Calculated properties

## CsRbSnBrCl3I2 [C2]
vdW-DF-C09 results
volume: 33.8 Å³/atom

## GeSi5 [No. 119], -0.8% [001] uniaxial strain
Tersoff (force field) results
volume: 20.4 Å³/atom

## Ta5W intermetallic [No. 65]
r2SCAN+SOC results
volume: 17.6 Å³/atom

## Sn2ZrS4Se2 [No. 156]
rVV10 results
volume: 24.5 Å³/atom